Calculated properties

According to r²SCAN+rVV10, the (111) surface of cubic Ca$_{4}$As$_{2}$S in Fd-3m has a surface energy σ of 0.9 J/m^2.